First-principles data

According to PBEsol, MgYAu2Cd2 (space group P-3m1) (+1% biaxial strain in the (0001) plane) has a mean atomic volume of 20.8 Å^3/atom.